Calculated properties

## hexagonal WZnN2 (space group P6_3/mmc, hexagonal)
PBEsol results
calculated energy gap: 0.23 eV

## rhombohedral Ga4Pd2RhBa (space group R-3m, rhombohedral), (11-20) surface, 8.5 Å thick film
PBEsol results
E_surf: 0.98 J/m2

## hexagonal BiK3 (space group P6_3/mmc, hexagonal)
LDA results
calculated energy gap: 0.00 eV

## cubic ZnCo2Mn (space group Fm-3m, cubic)
LDA results
calculated energy gap: 0.00 eV

## monoclinic Al2InP3 (space group Cc, monoclinic)
B1WC results
calculated largest gap near E_F: 2.368 eV
calculated occupied-unoccupied gap: 2.368 eV

## triclinic Ti5N2 (space group P-1, triclinic)
r²SCAN results
a: 4.997 Å
length of lattice vector b: 5.723 Å
c-axis lattice parameter: 7.080 Å

## Sr2Fe3O3S2 (space group Pbam), neutral Sr vacancy, 40-atom cell
HSE06 results
density of electronic states g(E) within roughly 0.4 eV on either side of the Fermi level: 0.049 states/eV per atom
spin polarization ratio near the Fermi energy: -30.58 %
cell spin magnetic moment: 50 μB
largest single-site spin moment (m_max): 3.755 μB

## sinoite (Si2N2O), substitutional cobalt on the silicon site, 1 out of 16
WC results
calculated largest gap near E_F: 3.120 eV
calculated occupied-unoccupied gap: 0.195 eV

## Y4RuPt3 (space group P4/mmm), (110) surface, 7.3 Å film
PBEsol results
remark: doubtful
density of electronic states g(E) within roughly 0.2 eV on either side of the Fermi level: 0.762 states/eV per atom

## orthorhombic ZnPtSr (space group Pnma, orthorhombic), (010) surface, 6.7 Å thick film
r2SCAN+SOC results
density of electronic states g(E) within roughly 0.2 eV on either side of the Fermi level: 0.353 states/eV per atom

## tetragonal AlHf4P (space group I422, tetragonal)
MACE-MPA-0 (machine-learned potential) results
remark: without LO-TO splitting
highest optical phonon frequency at Γ: 233 cm^-1

## monoclinic Ga2AlLi3O6 (space group Cm, monoclinic), (010) surface, 9.2 Å thick film
PBEsol results
CBM depth below vacuum: 4.10 eV

## AsS2 (space group C2)
r2SCAN+D3(BJ) results
calculated direct band gap: 2.249 eV

## hexagonal MoTe2 (space group P-6m2, hexagonal), two-dimensional crystal, 4-layer stack
HSE06 results
remark: doubtful
m_e*: 0.51 mₑ

## triclinic Tl5LaS4 (space group P-1, triclinic), neutral vacancy on the sulfur sublattice (next to 2 La and 4 Tl), 30-atom supercell, referenced to the pure elements
PBEsol results
defect formation energy: 2.75 eV

## tetragonal Y2Mg3 (space group P4/mmm, tetragonal), neutral vacancy on the yttrium sublattice (8-fold site), 40-atom host supercell
OFR2 results
density of electronic states g(E) within roughly 0.4 eV on either side of the Fermi level: 0.858 states/eV per atom

## Mn2Co3CuNi2 (space group Fmmm)
BEEF-vdW results
remark: doubtful
ΔE_f: 0.03 eV per atom

## hexagonal Ir3Cr (space group P6_3/mmc, hexagonal), (0001) surface, 4.3 Å thick film
r²SCAN results
density of electronic states g(E) within roughly 0.2 eV on either side of the Fermi level: 1.149 states/eV per atom
spin polarization ratio near the Fermi energy: 27.43 %
largest single-site spin moment (m_max): 3.119 μB

## Al2Se3 (space group I41md)
PET-MAD-S 1.6 (machine-learned potential) results
ΔE_f: -1.00 eV per atom
experimental value: Al2Se3 (phase not stated): formation enthalpy -135 kcal/mol, or -1.17 eV/atom (298 K)

## orthorhombic TiZrGe2O8 (space group Cmm2, orthorhombic), substitutional antimony on the germanium site (site 1 of 2), 1 out of 4
HSE06 results
calculated largest gap near E_F: 2.190 eV
calculated occupied-unoccupied gap: 1.539 eV
cell spin magnetic moment: 1 μB
largest single-site spin moment (m_max): 0.718 μB

## Ir3Zn7 (space group C2/m), (110) surface, 14.7 Å film
r²SCAN results
E_surf: 1.64 J/m2

## tetragonal KRb4F5 (space group I4/mmm, tetragonal), (100) surface, 7.9 Å thick film
HISS+SOC results
E_vac − E_VBM: 7.59 eV

## tetragonal Bi2Sr2KRb (space group P4mm, tetragonal)
r²SCAN results
m_e*: 0.19 mₑ

## trigonal PdMnP (space group P31m, trigonal), neutral vacancy on the phosphorus sublattice (9-fold site), 27-atom host supercell
r²SCAN results
average outward displacement of the defect's nearest neighbors: -0.103 Å
maximum displacement of a host atom from its unrelaxed position: 0.173 Å